Within ωB97M-V//ωB97X-D3(BJ), the gas-phase ion-pair formation e⁻ + NbCl5·C4H8O → NbCl5⁻ + C4H8O⁺ + e⁻ (thf: tetrahydrofuran) (remark: not checked against measurements) is found to have a thermochemical reaction threshold ΔE(0 K) of 6.82 eV. Within RPBE//rev-vdW-DF2, the TaI adsorbate on the aluminum-terminated (110) face of Al3Ta already covered by 17.2 additional aluminum atoms per square nanometer (A = 1.4 nm²) (remark: the same calculation in rev-vdW-DF2 missed its lab check on clean surfaces; the surface itself rearranges; an adsorbed state may be short-lived) is found to have a reaction energy of formation from solid tantalum, gaseous HI and gaseous H2 of 0.04 eV and an adsorption energy penalty vs. the clean surface (positive = weaker binding) of 0.10 eV. Within detailed balance with unit sticking on r2SCAN+rVV10//rev-vdW-DF2, cyclo[CH2CH2CHCHCHCHCHCH] adsorbate on the Al/Cu-terminated (001) surface of CuAl in its η2 phase (axis setting b < c < a) (remark: the same calculation in rev-vdW-DF2 missed its lab check on binding energies) is found to have a log10 of the desorption rate constant in s⁻¹ at 200 °C of -10.9, a log10 of the desorption rate constant in s⁻¹ at 300 °C of -5.8 and a log10 of the desorption rate constant in s⁻¹ at 400 °C of -2.3. Within ωB97X-D3(BJ), the reactant complex (RC) for the ligand-exchange reaction Hf(CH3)3F + Al(CH3)3 → Hf(CH3)4 + Al(CH3)2F in the gas phase (total electron spin 0) is found to have a S_rel (298 K, 1 bar, separated reactants as zero) of -209.2 J/(mol K), a Hf–Al distance for the extra bond between the two reactants of 2.68 Å, a MBO(Hf–Al) for the additional bond between reactants 1 and 2 of 0.27, a Hf–C distance for the extra bond between the two reactants of 2.62 Å, a MBO(Hf–C) for the additional bond between reactants 1 and 2 of 0.35 and a C–Al distance for the extra bond between the two reactants of 2.04 Å. Within r2SCAN+rVV10 on r2SCAN geometries, one impact of a neutral 25 eV Ne atom on F-passivated 2×1 Si(100) surface with each dimer atom capped by a single F (polar angle 0°, aim 0.1 Å from highest Si, trajectory clearing F at 1.5 Å above the top by 0.59 Å and Si at the top by 0.10 Å, T_slab = 0 K) (remark: not checked against measurements; one trajectory, not a mean) is found to have a reaction energy for initial slab + free projectile → relaxed slab + outgoing species at rest of 3.23 eV. Within PBEsol, the band of the O-H stretch of weakly hydrogen-bonded OH bonded to Si (one mode per cell) at the reacting site after the step O-H* + Mo(NMe2)4 → O-Mo(NMe2)3* + HNMe2 on hydroxylated α-cristobalite SiO2(101) (single silanols, 4.9 OH/nm²) (simulation cell of 1.6 nm²) (remark: not checked against measurements; the product may have lower forms) is found to have a per-cell infrared absorption intensity for light polarized normal to the surface of 0.2 km/mol. Within r2SCAN, the Mo_In-O_i associate in bixbyite diindium trioxide (charge +1, C1 symmetry, local vibrational mode: the 2nd highest of 6) (remark: its lab check passed, but had no case like this) is found to have a mode frequency (harmonic) of 719 cm^-1, an ω_harm (¹⁶O→¹⁸O at defect O) of 712 cm^-1 and a harmonic LVM frequency (¹⁸O instead of ¹⁶O on one atom 2.40 Å away from the defect oxygen) of 703 cm^-1. Within r2SCAN, Ge at the coincidence-site-lattice interface Ru(0001)/β-Si3N4(0001) (area per solute 1.58 nm², supercell with 25:3 surface cells, rotation angle 30°, in-plane strains in Si3N4 of 2.6% and 2.6%) (remark: not checked against measurements; an idealized interface, with no sites tried inside the Si3N4; the fracture surfaces are metastable) is found to have a surface segregation energy, substitutional solute in bulk Ru to the Ru fracture surface, negative if bound of -1.83 eV. Within r2SCAN, B at the fcc Cu Σ13 (320)[001] symmetric tilt boundary (one segregated atom for every 0.69 nm² of boundary) (remark: this method missed its lab check) is found to have an impurity segregation energy at the preferred site with respect to an interstitial position in bulk Cu (negative = exothermic) of -1.58 eV. A C atom (bonded to 2 H, O and C) of intact adsorbed EtOH on clean 4H-SiC (11-20) (surface coverage 0.93 nm⁻²) was studied in r2SCAN ΔSCF on r2SCAN+rVV10 geometries (remark: not checked against measurements; at best metastable, as a reacted form is lower), where its initial-state part of the C 1s shift (relative to C bonded to 2 H, O and C in gaseous EtOH) equals 1.68 eV. Solute Cd atoms in trinickel silicide (Ni3Si) in Pm-3m, cubic (Δμi ≤ 0 and vacancy E_f ≥ 0 as the only bounds on the rich limits, no limits from other compounds) was studied in RPBE on r2SCAN geometries (remark: not checked against measurements), where its activation energy for interstitial diffusion at equilibrium under Ni-rich conditions, referenced to the most stable site equals 5.59 eV and its activation energy for interstitial diffusion at equilibrium under Si-rich conditions, referenced to the most stable site equals 5.03 eV. Within optB88-vdW//rev-vdW-DF2, Ir(CH2CHCH2) adsorbed on Si-terminated IrSi(011) (axes b < a < c) precovered with 2.5 Cl per nm² (1.57 nm² cell) (remark: the same calculation in rev-vdW-DF2 missed its lab check on clean surfaces) is found to have a reaction energy of formation from solid iridium, gaseous CH4 and gaseous H2 of 2.06 eV and an adsorption energy penalty vs. the clean surface (positive = weaker binding) of -0.29 eV. Within DD-RSH-CAM, Si_i in Al7BN8 in Cm, monoclinic (chemically ordered alloy) (remark: a lower state may be missing; not converged with the cell's size; this method missed its lab check on levels) is found to have a zero-phonon energy for hole capture at a centre of charge +1 of 3.80 eV, a Franck-Condon shift dFC for capture of a hole by a center of charge +1 of 1.00 eV, a mean energy of the phonons coupled to hole capture by a centre of charge +1 of 103 meV, a lower limit on the Huang–Rhys factor for hole capture by a center of charge +1 of 9.7, a classical barrier for nonradiative hole capture in charge state +1 of 1.96 eV and an emission peak energy for radiative hole capture in charge state +1 of 2.80 eV. GaAlAs2 (P-4m2) with Cd on 12.5% of the Ga sites (1.4×10²¹ cm⁻³) (ordered alloy, periodic array of neutral dopants, at the undoped r2SCAN lattice, no spin-orbit coupling) was studied in TASK on r2SCAN geometries (remark: not checked against measurements), where its penetration of the Fermi level into the valence band equals 0.248 eV and its distance of the Fermi level below the bottom of the conduction band equals 2.260 eV. Within optB88-vdW//rev-vdW-DF2, the reaction Ni(iPr-amd)2(g) + SiH4(g) → NiSi(s) + 2 CH3CH(CH3)NCHCH3(g) + 4/3 CH3CCH(g) + 2 HCN(g) + 13/3 H2(g) (iPr-amd: N,N'-diisopropylacetamidinate) (remark: this method missed its lab check, putting depositions too far uphill) is found to have a reaction energy without zero-point or thermal corrections of 5.79 eV, a reaction free energy at 200 °C with each gas at 1 bar of -0.78 eV, a reaction free energy at 300 °C with each gas at 1 bar of -1.94 eV and a reaction free energy at 400 °C with each gas at 1 bar of -3.11 eV. Within HSE06, Zn_Nb in B-diniobium pentoxide in C2/c, monoclinic (Δμi = 0 for all elements, relative to the elemental phases) (remark: a hybrid suits this metal reservoir poorly; not checked against measurements) is found to have a defect formation energy at mid-gap of 8.00 eV, a preferred defect charge q with the electron chemical potential at mid-gap of -3 e, a ΔEf(q = +3) with the Fermi energy at the VBM of 6.35 eV, a ΔEf(q = +2) with the Fermi energy at the VBM of 6.71 eV, a ΔEf(q = +1) with the Fermi energy at the VBM of 7.76 eV and a ΔEf(q = 0) with the Fermi energy at the VBM of 9.19 eV.